Sb4Se3Te3 in C2/m, (010) surface, 8.3 Å film
functional: PBEsol
E_vac − E_VBM: 4.82 eV

Mg3SSe2 in P3m1, (11-20) surface, 8.3 Å film
functional: PBE
E_vac − E_VBM: 6.24 eV

Y4P2Se3 in P-43m
functional: PBEsol
remark: doubtful: it includes the strain energy of another functional's geometry
formation energy: -1.17 eV per atom

ordered Si₀.₅Ge₀.₅C in P4̄m2, #115
functional: PBE
calculated VBM–CBM gap: 1.50 eV